At the r²SCAN level, Cu7Ge (Fm-3m) shows a mass per unit volume of 9.05 g/cc, an energy relative to competing phases of 11 meV atom⁻¹, an E$_{coh}$ of 3.88 eV/atom and an electronic DOS g(E$_{F}$) of 0.23 per eV per atom. According to r2SCAN+rVV10, tetragonal LiLa$_{16}$Cu$_{15}$Sb$_{32}$ (I$\bar{4}$2m, no. 121) has a mass per unit volume of 7.40 g/cc, an energy relative to competing phases of 0 meV atom⁻¹, an E$_{coh}$ of 4.31 eV/atom and an electronic DOS g(E$_{F}$) of 0.36 per eV per atom. At the r²SCAN level, monoclinic CrZrNbTe$_{4}$ (Cm, no. 8) shows a mass per unit volume of 6.53 g/cc, an energy relative to competing phases of 102 meV atom⁻¹, an E$_{coh}$ of 4.14 eV/atom and an electronic DOS g(E$_{F}$) of 0.10 per eV per atom. According to r²SCAN, tetragonal CaMg$_{8}$ (I4/mmm, no. 139) has a mass per unit volume of 1.77 g/cc, an energy relative to competing phases of 41 meV atom⁻¹, an E$_{coh}$ of 1.76 eV/atom and an electronic DOS g(E$_{F}$) of 0.47 per eV per atom. At the r²SCAN level, monoclinic Ag$_{2}$InGaO$_{4}$ (P2/m, no. 10) shows a mass per unit volume of 7.23 g/cc, an energy relative to competing phases of 27 meV atom⁻¹ and an E$_{coh}$ of 4.08 eV/atom. According to r2SCAN+rVV10, monoclinic ErSb$_{24}$As$_{7}$S$_{48}$ (Cm, no. 8) has a mass per unit volume of 4.43 g/cc and an energy relative to competing phases of 16 meV atom⁻¹. According to r²SCAN, monoclinic cerium tantalate has a mass per unit volume of 7.93 g/cc, an energy relative to competing phases of -46 meV atom⁻¹ and an E$_{coh}$ of 7.37 eV/atom. According to r²SCAN, monoclinic Na$_{2}$Ni$_{2}$C$_{12}$O$_{12}$·2H$_{2}$O (P2$_{1}$/c, no. 14) has a mass per unit volume of 2.53 g/cc, an energy relative to competing phases of 144 meV atom⁻¹ and an E$_{coh}$ of 5.46 eV/atom. According to r²SCAN, monoclinic Li$_{2}$Ag$_{4}$In$_{3}$ (C2/m, no. 12) has a mass per unit volume of 7.82 g/cc, an energy relative to competing phases of 25 meV atom⁻¹, an E$_{coh}$ of 2.61 eV/atom and an electronic DOS g(E$_{F}$) of 0.25 per eV per atom. At the r²SCAN level, rhombohedral GdThBi$_{2}$ (R$\bar{3}$m, no. 166) shows a mass per unit volume of 10.06 g/cc, an energy relative to competing phases of 0 meV atom⁻¹, an E$_{coh}$ of 4.56 eV/atom and an electronic DOS g(E$_{F}$) of 0.51 per eV per atom. According to r²SCAN, Tb2Pd2In (P4/mbm) has a mass per unit volume of 9.76 g/cc, an energy relative to competing phases of -17 meV atom⁻¹ and an electronic DOS g(E$_{F}$) of 0.50 per eV per atom. At the r²SCAN level, hexagonal HfPtAl (P$\bar{6}$2c, no. 190) shows a mass per unit volume of 12.77 g/cc, an energy relative to competing phases of -77 meV atom⁻¹, an E$_{coh}$ of 6.33 eV/atom and an electronic DOS g(E$_{F}$) of 0.56 per eV per atom. According to r²SCAN, triclinic Li$_{2}$Sn$_{2}$Se$_{3}$ (P$\bar{1}$, no. 2) has a mass per unit volume of 4.22 g/cc and an energy relative to competing phases of 66 meV atom⁻¹. According to r²SCAN, orthorhombic Ti$_{3}$B$_{4}$ (Immm, no. 71) has a mass per unit volume of 4.58 g/cc, an energy relative to competing phases of -3 meV atom⁻¹, an E$_{coh}$ of 6.54 eV/atom and an electronic DOS g(E$_{F}$) of 0.30 per eV per atom. Experiment gives it a density of 4.558 g/cm³ (X-ray density). According to r2SCAN+rVV10, AgAsS2 (R-3) has a mass per unit volume of 4.83 g/cc, an energy relative to competing phases of -15 meV atom⁻¹ and an E$_{coh}$ of 3.26 eV/atom. In the lab, it shows a density of 4.7 g/cm³ (trechmannite). At the r²SCAN level, triclinic Ca$_{4}$MgAl$_{2}$Si$_{3}$O$_{14}$ (P1, no. 1) shows a mass per unit volume of 3.00 g/cc, an energy relative to competing phases of 35 meV atom⁻¹ and an E$_{coh}$ of 6.22 eV/atom. As measured, Ca4MgAl2Si3O14 (melilite, P-421m) has a density of 2.95 g/cm³. According to r2SCAN+rVV10, Sc4Bi3Te (P63/mmc) has a mass per unit volume of 7.34 g/cc, an energy relative to competing phases of 7 meV atom⁻¹, an E$_{coh}$ of 4.36 eV/atom and an electronic DOS g(E$_{F}$) of 0.39 per eV per atom. According to GGA-PBEsol, XA-type Fe$_{2}$CoSi has a mass per unit volume of 7.79 g/cc, an energy relative to competing phases of -6 meV atom⁻¹ and an electronic DOS g(E$_{F}$) of 0.38 per eV per atom. According to GGA-PBEsol, monoclinic Ti$_{4}$Zn$_{2}$O (C2/m, no. 12) has a mass per unit volume of 5.81 g/cc, an energy relative to competing phases of 40 meV atom⁻¹ and an electronic DOS g(E$_{F}$) of 1.03 per eV per atom. At the r²SCAN level, rhombohedral Ca$_{2}$Cu$_{12}$Zn$_{5}$ (R$\bar{3}$m, no. 166) shows a mass per unit volume of 7.24 g/cc, an energy relative to competing phases of 28 meV atom⁻¹, an E$_{coh}$ of 3.18 eV/atom and an electronic DOS g(E$_{F}$) of 0.35 per eV per atom. At the r2SCAN+rVV10 level, tetragonal La$_{2}$SnO (P4/nmm, no. 129) shows a mass per unit volume of 6.51 g/cc, an energy relative to competing phases of -10 meV atom⁻¹, an E$_{coh}$ of 5.81 eV/atom and an electronic DOS g(E$_{F}$) of 0.27 per eV per atom. At the r²SCAN level, Mo3Cr22Ni50 (P1) shows a mass per unit volume of 8.63 g/cc, an energy relative to competing phases of 21 meV atom⁻¹, an E$_{coh}$ of 4.34 eV/atom and an electronic DOS g(E$_{F}$) of 0.85 per eV per atom. At the r²SCAN level, monoclinic Tc$_{3}$CoRu$_{9}$ (Pm, no. 6) shows a mass per unit volume of 11.73 g/cc, an energy relative to competing phases of 215 meV atom⁻¹, an E$_{coh}$ of 6.02 eV/atom and an electronic DOS g(E$_{F}$) of 0.86 per eV per atom. At the r2SCAN+rVV10 level, HfZr2Rh3 (Immm) shows a mass per unit volume of 10.47 g/cc, an energy relative to competing phases of -2 meV atom⁻¹, an E$_{coh}$ of 6.92 eV/atom and an electronic DOS g(E$_{F}$) of 0.39 per eV per atom. According to HSE, orthorhombic neodymium metaphosphate (NdP$_{3}$O$_{9}$) (C222$_{1}$, no. 20) has a mass per unit volume of 3.57 g/cc and an energy relative to competing phases of -12 meV atom⁻¹. According to r2SCAN+U, hexagonal Mg$_{2}$V$_{3}$O$_{8}$ (P6$_{3}$mc, no. 186) has a mass per unit volume of 3.99 g/cc and an energy relative to competing phases of 53 meV atom⁻¹. According to r²SCAN, FePt15Sc16O56 (R-3m) has a mass per unit volume of 8.01 g/cc and an E$_{coh}$ of 5.73 eV/atom. At the r²SCAN level, cubic FePt$_{8}$Ga$_{7}$Sn$_{8}$ (F$\bar{4}$3m, no. 216) shows a mass per unit volume of 10.63 g/cc, an energy relative to competing phases of 29 meV atom⁻¹, an E$_{coh}$ of 4.50 eV/atom and an electronic DOS g(E$_{F}$) of 0.38 per eV per atom. According to r²SCAN, trigonal Pt$_{15}$CdSi$_{24}$ (P3m1, no. 156) has a mass per unit volume of 9.54 g/cc, an energy relative to competing phases of 69 meV atom⁻¹, an E$_{coh}$ of 5.41 eV/atom and an electronic DOS g(E$_{F}$) of 0.25 per eV per atom. At the r²SCAN level, TlGaSe2 (I4/mcm) shows a mass per unit volume of 6.72 g/cc, an energy relative to competing phases of 11 meV atom⁻¹ and an E$_{coh}$ of 3.18 eV/atom. In the lab, it shows a density of 6.72 g/cm³ (TlSe type, high-pressure form II, directly measured density). At the r2SCAN+rVV10 level, rhombohedral Li$_{4}$Hf$_{3}$S$_{8}$ (R$\bar{3}$m, no. 166) shows a mass per unit volume of 4.60 g/cc, an energy relative to competing phases of 42 meV atom⁻¹ and an E$_{coh}$ of 5.14 eV/atom. According to r2SCAN+rVV10, bcc barium has a mass per unit volume of 3.63 g/cc, an E$_{coh}$ of 2.23 eV/atom and an electronic DOS g(E$_{F}$) of 1.137 per eV per atom. When it is measured, the density is 3.62 g/cm³ (bcc, 293 K) and the cohesive energy is 1.82 eV per atom (heat of sublimation).